DFT results

Rh7Si (Fm-3m) was studied in GFN1-xTB (tight binding) (remark: without LO-TO splitting), where its highest Γ-point phonon frequency equals 236 cm⁻¹.

Within WC, TaAsSe (P4/nmm) is found to have a density of states within about 0.2 eV of the Fermi energy of 0.718 states/eV per atom.